Relaxed structures from a DFT study of Se on P's site at the In core of the 90° Shockley partial in InP (F-43m)

They can include metastable forms and reference structures, such as a clean host or a free molecule. Learned potentials proposed many of the starting structures, and made any amorphous part.

The defect in the dipole's cell (In288P287Se, charge +3), relaxed in r2SCAN:
576
Lattice="20.4103 -20.5032 0.021 22.9027 20.5032 -0.0398 0 0 16.707" pbc="T T T"
In 23.602 -16.654 0.018
P 23.506 -14.098 0.009
P 11.414 -10.681 0.024
P 28.3 -7.253 -0.001
In 8.94 -6.397 0.017
In 30.701 -6.422 0.018
P 30.782 -3.859 0.004
P 37.695 -3.925 -0.002
P 8.841 -3.836 0.016
In 3.953 -2.986 0.009
In 1.109 0.427 0.008
P 36.88 2.932 -0.007
P 24.599 6.422 -0.012
P 31.88 6.354 0.037
P 17.45 6.463 -0.003
In 34.305 7.236 -0.006
In 19.846 7.299 -0.012
In 27.022 7.263 -0.004
P 12.646 9.813 -0.018
P 19.843 9.843 -0.001
P 27.049 9.823 -0.008
In 15.043 10.645 0.027
In 22.24 10.7 -0.013
In 29.468 10.67 0.007
P 29.432 13.236 -0.013
P 22.181 13.254 -0.017
In 17.394 14.034 -0.007
In 24.584 14.103 -0.022
In 19.641 17.496 -0.032
P 3.541 -0.445 0.074
In 8.143 0.428 0.056
In 14.637 0.62 0.139
In 31.867 3.775 0.11
P 15.006 13.187 0.084
In 33.186 -3.083 0.286
P 33.936 -0.614 0.9
In 12.101 0.698 1.252
P 36.008 -0.628 1.742
P 12.745 -3.729 1.937
In 12.666 -6.333 2.034
P 30.046 -0.496 2
P 22.965 -0.433 2.032
In 25.406 0.449 1.976
In 40.858 0.446 2.046
P 11.432 3.049 2.022
In 6.74 3.899 2.042
In 13.781 3.987 2.01
In 9.05 7.303 2.03
P 17.626 -17.51 2.093
In 20.033 -16.65 2.101
P 19.911 -14.096 2.096
P 27.079 -14.062 2.076
In 15.028 -13.28 2.101
In 22.313 -13.241 2.096
P 15.035 -10.697 2.097
P 22.283 -10.684 2.087
P 29.444 -10.667 2.077
In 31.852 -9.881 2.083
In 10.211 -9.787 2.116
In 17.463 -9.843 2.091
In 24.679 -9.818 2.089
P 17.521 -7.272 2.087
P 24.718 -7.264 2.081
P 31.843 -7.35 2.089
P 10.226 -7.194 2.102
In 19.948 -6.42 2.083
In 27.116 -6.414 2.082
P 20.104 -3.856 2.078
P 27.223 -3.857 2.069
P 5.21 -3.829 2.109
In 36.515 -3.14 2.101
In 15.279 -2.96 2.051
In 22.532 -2.973 2.067
In 29.621 -3.036 2.088
In 7.623 -2.942 2.126
P 15.935 -0.464 2.056
In 4.763 0.433 2.147
In 18.316 0.439 2.066
P 4.387 2.976 2.08
P 18.521 2.99 2.067
P 25.71 2.995 2.056
In 35.545 3.712 2.079
In 28.168 3.825 2.068
In 20.921 3.866 2.07
P 35.506 6.31 2.07
P 21.01 6.418 2.077
P 28.241 6.391 2.079
P 13.843 6.505 2.072
In 30.676 7.229 2.131
In 16.253 7.289 2.08
In 23.413 7.286 2.078
P 16.247 9.825 2.11
P 23.435 9.842 2.078
P 30.701 9.812 2.096
In 18.641 10.676 2.088
In 25.846 10.694 2.079
P 18.587 13.223 2.091
P 25.806 13.255 2.071
In 20.973 14.091 2.075
In 28.218 14.112 2.075
P 20.84 16.645 2.058
In 23.226 17.512 2.053
P 22.86 20.059 2.06
In 34.224 -6.531 2.219
P 33.032 2.882 2.248
P 7.226 -0.401 2.265
P 34.165 -3.996 2.408
In 32.351 0.415 2.647
Se 12.367 -0.438 3.833
In 28.83 0.43 4.034
In 37.088 0.425 3.992
In 11.573 -3.074 4.102
P 26.442 -0.436 4.124
P 39.57 -0.438 4.06
In 21.841 0.443 4.149
In 14.869 0.522 4.098
P 14.943 3.05 4.093
P 36.851 2.967 4.149
In 39.289 3.833 4.134
In 17.355 3.878 4.138
In 24.513 3.863 4.148
In 10.249 3.972 4.109
P 10.254 6.498 4.117
P 24.441 16.649 4.145
In 19.64 17.527 4.134
P 21.232 -17.522 4.188
In 23.623 -16.657 4.193
P 16.275 -14.11 4.183
P 23.505 -14.107 4.185
In 18.694 -13.253 4.182
In 25.892 -13.244 4.177
P 11.417 -10.69 4.197
P 18.675 -10.692 4.177
P 25.851 -10.696 4.174
In 28.243 -9.86 4.168
In 13.83 -9.789 4.175
In 21.088 -9.837 4.176
P 21.139 -7.276 4.169
P 28.245 -7.323 4.17
P 13.858 -7.195 4.156
In 30.658 -6.585 4.184
In 16.314 -6.404 4.169
In 23.544 -6.405 4.167
In 9.01 -6.293 4.194
P 30.639 -4.065 4.161
P 37.705 -3.9 4.203
P 16.444 -3.831 4.164
P 23.685 -3.847 4.158
P 9.02 -3.67 4.2
In 3.937 -2.994 4.19
In 18.919 -2.992 4.162
In 26.092 -2.982 4.155
P 19.411 -0.459 4.17
P 3.569 -0.447 4.212
In 1.15 0.433 4.17
P 29.355 2.948 4.18
P 22.089 2.993 4.157
P 7.883 3.092 4.152
P 31.876 6.347 4.243
P 17.418 6.419 4.168
P 24.614 6.422 4.161
In 34.308 7.222 4.165
In 12.647 7.318 4.154
In 19.821 7.272 4.162
In 27.036 7.277 4.164
P 12.639 9.846 4.169
P 19.831 9.819 4.171
P 27.073 9.845 4.164
In 15.051 10.63 4.205
In 22.229 10.686 4.167
In 29.495 10.713 4.175
P 22.176 13.24 4.162
P 29.492 13.298 4.16
In 17.395 14.05 4.185
In 24.577 14.094 4.158
In 31.851 3.767 4.332
P 15.026 13.163 4.261
In 8.303 0.576 4.382
In 32.925 -3.122 4.486
P 32.251 -0.634 5.125
In 10.778 0.666 5.702
P 30.172 -0.631 5.944
P 36.124 -0.503 6.136
P 20.106 -3.856 6.247
In 29.582 -3.124 6.235
In 22.535 -2.979 6.249
P 15.767 -0.463 6.246
In 18.254 0.437 6.235
In 40.822 0.432 6.151
In 25.361 0.462 6.243
P 18.478 2.987 6.242
P 25.687 3.005 6.249
P 11.431 3.083 6.178
In 13.799 3.924 6.164
In 20.903 3.855 6.241
In 28.131 3.855 6.241
P 13.835 6.453 6.231
In 9.056 7.298 6.218
In 23.408 7.273 6.247
P 25.801 13.241 6.245
In 20.973 14.097 6.247
In 28.213 14.094 6.247
P 20.836 16.654 6.226
In 23.222 17.521 6.231
P 22.857 20.071 6.203
P 17.603 -17.52 6.265
In 20.019 -16.663 6.273
P 19.901 -14.106 6.273
P 27.084 -14.065 6.277
In 22.305 -13.251 6.272
In 15.07 -13.234 6.271
P 15.051 -10.664 6.259
P 22.275 -10.694 6.267
P 29.448 -10.668 6.258
In 31.851 -9.864 6.286
In 10.212 -9.792 6.285
In 17.478 -9.828 6.264
In 24.672 -9.829 6.259
P 17.528 -7.263 6.252
P 24.705 -7.276 6.258
P 31.843 -7.33 6.295
P 10.224 -7.196 6.282
In 19.955 -6.417 6.256
In 27.106 -6.446 6.261
In 12.661 -6.342 6.271
P 5.201 -3.851 6.27
P 27.188 -3.894 6.255
P 12.726 -3.73 6.291
In 7.605 -2.954 6.286
In 15.246 -3.013 6.269
In 36.507 -3.048 6.274
P 22.946 -0.438 6.257
In 4.663 0.432 6.331
P 4.391 2.982 6.267
In 35.639 3.837 6.279
In 6.752 3.896 6.265
P 20.998 6.408 6.251
P 28.229 6.413 6.261
P 35.555 6.398 6.255
In 16.238 7.274 6.254
In 30.662 7.257 6.308
P 16.242 9.811 6.292
P 23.431 9.83 6.253
P 30.696 9.833 6.272
In 18.639 10.659 6.26
In 25.844 10.681 6.252
P 18.594 13.205 6.263
In 34.235 -6.522 6.365
P 7.064 -0.444 6.376
P 33.218 2.937 6.43
P 34.189 -3.982 6.483
In 33.845 0.462 6.82
P 10.835 -0.374 8.156
In 29.133 0.436 8.186
In 37.363 0.401 8.168
In 25.887 -13.197 8.348
P 25.872 -10.652 8.348
In 28.271 -9.809 8.344
P 21.137 -7.268 8.35
P 28.301 -7.259 8.349
P 13.889 -7.243 8.335
In 16.333 -6.424 8.347
In 23.547 -6.403 8.348
P 16.476 -3.854 8.338
P 23.694 -3.841 8.34
In 18.934 -3.003 8.338
In 26.103 -2.96 8.336
In 11.287 -2.928 8.315
P 19.344 -0.459 8.339
P 39.75 -0.455 8.282
P 26.642 -0.433 8.253
In 21.77 0.444 8.327
In 15.083 0.691 8.337
P 36.879 2.932 8.346
P 7.939 2.987 8.337
P 22.065 2.99 8.334
P 29.39 2.976 8.307
P 14.918 3.158 8.327
In 39.292 3.848 8.327
In 10.262 3.949 8.263
In 17.378 3.915 8.335
In 24.492 3.87 8.334
P 17.42 6.445 8.348
P 24.596 6.422 8.343
P 10.251 6.474 8.307
In 34.305 7.237 8.348
In 12.651 7.274 8.325
In 19.829 7.283 8.342
P 12.649 9.804 8.338
P 27.053 9.828 8.347
In 22.233 10.692 8.341
P 22.18 13.248 8.337
P 29.445 13.25 8.343
In 17.393 14.031 8.347
In 24.584 14.1 8.334
P 24.456 16.658 8.318
In 19.639 17.494 8.322
P 21.225 -17.522 8.361
In 23.615 -16.654 8.369
P 16.279 -14.096 8.364
P 23.51 -14.098 8.359
In 18.698 -13.244 8.363
P 11.414 -10.68 8.379
P 18.673 -10.681 8.358
In 13.839 -9.823 8.355
In 21.088 -9.83 8.354
In 8.955 -6.378 8.374
In 30.701 -6.424 8.372
P 30.781 -3.861 8.358
P 37.693 -3.928 8.351
P 8.87 -3.805 8.379
In 3.96 -2.985 8.368
P 3.553 -0.444 8.43
In 1.116 0.428 8.36
In 8.284 0.432 8.42
P 31.88 6.354 8.392
In 27.021 7.266 8.351
P 19.834 9.829 8.352
In 15.043 10.641 8.382
In 29.472 10.68 8.363
P 15.005 13.183 8.438
In 31.868 3.775 8.465
In 33.185 -3.084 8.639
P 33.935 -0.615 9.254
P 36.007 -0.629 10.095
P 12.727 -3.765 10.319
In 25.392 0.447 10.335
In 11.518 0.661 10.332
P 17.627 -17.509 10.444
P 19.912 -14.096 10.448
P 27.079 -14.053 10.425
In 22.315 -13.241 10.447
P 15.034 -10.696 10.449
P 22.284 -10.685 10.44
P 29.445 -10.664 10.43
In 31.855 -9.884 10.439
In 17.461 -9.838 10.448
In 24.681 -9.821 10.44
P 31.843 -7.352 10.442
P 17.516 -7.265 10.448
P 24.72 -7.267 10.434
In 12.657 -6.357 10.399
In 19.946 -6.418 10.439
In 27.118 -6.419 10.433
P 20.097 -3.853 10.437
P 27.225 -3.863 10.422
In 15.233 -3.004 10.397
In 22.528 -2.976 10.423
In 29.622 -3.037 10.442
P 15.758 -0.457 10.44
P 30.051 -0.498 10.354
P 22.944 -0.435 10.398
In 18.229 0.437 10.432
In 40.852 0.447 10.393
P 4.399 2.978 10.431
P 18.478 2.984 10.423
P 25.705 2.992 10.407
P 11.371 3.15 10.42
In 35.545 3.712 10.433
In 28.164 3.822 10.42
In 6.748 3.912 10.402
In 20.897 3.859 10.421
P 35.507 6.31 10.423
P 20.995 6.411 10.432
P 28.238 6.389 10.432
P 13.828 6.469 10.432
In 9.048 7.306 10.391
In 16.239 7.272 10.447
In 23.403 7.282 10.431
P 23.432 9.839 10.432
In 18.634 10.665 10.443
In 25.845 10.695 10.433
P 18.583 13.214 10.444
P 25.811 13.258 10.425
In 20.97 14.086 10.428
In 28.225 14.12 10.433
P 20.838 16.64 10.41
In 23.223 17.509 10.404
P 22.851 20.056 10.401
In 20.035 -16.649 10.45
In 15.028 -13.279 10.453
In 10.207 -9.79 10.472
P 10.217 -7.197 10.462
P 5.226 -3.818 10.465
In 36.515 -3.14 10.454
In 7.641 -2.926 10.501
In 4.801 0.438 10.486
In 13.779 3.947 10.475
In 30.673 7.228 10.485
P 16.24 9.809 10.464
P 30.698 9.811 10.45
In 34.225 -6.532 10.573
P 7.282 -0.375 10.605
P 33.034 2.881 10.602
P 34.165 -3.997 10.761
In 32.354 0.414 11.002
In 37.088 0.425 12.345
P 12.351 -0.499 12.391
P 39.571 -0.438 12.411
In 28.83 0.428 12.384
P 21.23 -17.521 12.536
In 23.622 -16.657 12.542
P 16.276 -14.109 12.535
P 23.504 -14.106 12.535
In 18.695 -13.253 12.534
In 25.891 -13.242 12.532
P 11.417 -10.692 12.55
P 18.676 -10.691 12.53
P 25.851 -10.695 12.527
In 28.243 -9.859 12.522
In 13.832 -9.794 12.531
In 21.089 -9.837 12.528
P 21.139 -7.277 12.522
P 28.246 -7.322 12.523
P 13.859 -7.203 12.515
In 30.658 -6.585 12.536
In 16.307 -6.383 12.527
In 23.545 -6.408 12.52
P 30.64 -4.065 12.514
P 23.685 -3.852 12.51
P 16.421 -3.804 12.524
In 3.935 -2.992 12.541
In 11.593 -2.988 12.481
In 18.899 -2.986 12.515
In 26.092 -2.987 12.507
P 3.556 -0.446 12.526
P 19.319 -0.443 12.539
P 26.443 -0.441 12.472
In 1.141 0.433 12.504
In 21.775 0.44 12.496
P 29.355 2.946 12.531
P 14.938 3.005 12.51
P 22.075 2.987 12.502
P 36.852 2.967 12.502
P 7.86 3.116 12.52
In 39.29 3.834 12.485
In 17.341 3.864 12.523
In 24.503 3.857 12.496
P 17.408 6.407 12.531
P 24.609 6.418 12.511
P 10.245 6.532 12.492
In 34.308 7.221 12.518
In 12.65 7.313 12.525
In 19.811 7.264 12.522
In 27.032 7.275 12.515
P 12.642 9.842 12.523
P 19.827 9.813 12.526
P 27.072 9.844 12.516
In 22.225 10.682 12.521
In 29.494 10.716 12.53
P 22.174 13.237 12.515
P 29.497 13.3 12.516
In 17.395 14.049 12.538
In 24.575 14.093 12.511
P 24.439 16.648 12.496
In 19.639 17.527 12.486
In 9.013 -6.276 12.556
P 37.705 -3.901 12.555
P 9.038 -3.66 12.565
In 14.712 0.472 12.578
In 10.213 4.015 12.561
P 31.876 6.345 12.596
In 15.052 10.628 12.561
P 15.027 13.161 12.614
In 31.851 3.766 12.685
In 32.926 -3.121 12.84
In 8.339 0.606 12.757
P 32.253 -0.633 13.479
In 10.802 0.602 14.086
P 30.173 -0.631 14.296
P 36.128 -0.501 14.49
In 40.824 0.432 14.501
P 22.861 20.073 14.549
P 17.602 -17.52 14.617
In 20.017 -16.664 14.623
P 19.901 -14.107 14.625
P 27.075 -14.056 14.637
In 22.306 -13.252 14.625
In 15.071 -13.235 14.625
P 15.052 -10.665 14.615
P 22.276 -10.695 14.619
P 29.444 -10.655 14.618
In 31.85 -9.861 14.637
In 10.212 -9.792 14.637
In 17.477 -9.823 14.615
In 24.673 -9.83 14.614
P 17.526 -7.257 14.602
P 24.706 -7.278 14.612
P 31.844 -7.326 14.647
P 10.225 -7.2 14.637
In 19.953 -6.413 14.606
In 27.106 -6.445 14.614
In 12.663 -6.341 14.628
P 5.193 -3.853 14.621
P 20.1 -3.853 14.594
P 27.188 -3.894 14.607
P 12.739 -3.746 14.648
In 29.583 -3.124 14.588
In 22.529 -2.979 14.598
In 36.508 -3.047 14.627
In 7.593 -2.936 14.631
In 15.242 -2.943 14.643
P 22.934 -0.438 14.583
In 18.15 0.44 14.641
In 25.352 0.461 14.581
P 4.37 2.982 14.622
P 11.429 3.045 14.561
P 18.497 2.981 14.602
P 25.683 3.003 14.595
In 35.64 3.837 14.632
In 6.726 3.904 14.632
In 13.808 3.901 14.603
In 20.908 3.852 14.594
In 28.128 3.852 14.591
P 13.833 6.44 14.594
P 21.001 6.407 14.605
P 28.228 6.411 14.611
P 35.556 6.397 14.608
In 9.045 7.313 14.595
In 16.234 7.268 14.623
In 23.409 7.272 14.599
P 16.242 9.808 14.647
P 23.431 9.829 14.606
P 30.695 9.829 14.624
In 18.638 10.659 14.615
In 25.843 10.679 14.604
P 18.593 13.206 14.616
P 25.798 13.239 14.597
In 20.973 14.098 14.6
In 28.209 14.094 14.598
P 20.835 16.655 14.578
In 23.221 17.522 14.581
In 34.236 -6.521 14.717
P 6.993 -0.438 14.679
P 15.692 -0.402 14.733
In 4.617 0.429 14.656
In 30.66 7.255 14.659
P 34.191 -3.98 14.836
P 33.219 2.937 14.783
In 33.847 0.462 15.174
P 10.515 -0.477 16.409
In 29.131 0.436 16.535
In 37.367 0.401 16.524
In 11.251 -2.943 16.622
P 39.757 -0.452 16.638
P 26.639 -0.431 16.595
In 10.273 3.927 16.65
P 21.214 -17.524 16.717
P 16.28 -14.097 16.718
In 18.699 -13.245 16.715
In 25.883 -13.196 16.711
P 18.674 -10.682 16.707
P 25.87 -10.65 16.706
In 13.84 -9.823 16.711
In 21.088 -9.83 16.707
In 28.267 -9.802 16.704
P 21.137 -7.267 16.699
P 13.894 -7.245 16.689
In 16.334 -6.414 16.698
In 23.546 -6.401 16.699
P 16.48 -3.851 16.688
P 23.693 -3.839 16.688
In 18.934 -2.997 16.691
In 26.102 -2.958 16.687
P 19.38 -0.462 16.668
In 21.787 0.446 16.665
P 7.927 2.993 16.688
P 22.079 2.991 16.685
P 29.388 2.976 16.658
P 15.027 3.132 16.682
In 39.293 3.847 16.681
In 17.406 3.931 16.69
In 24.5 3.87 16.685
P 10.251 6.462 16.662
In 12.648 7.284 16.676
P 24.451 16.659 16.67
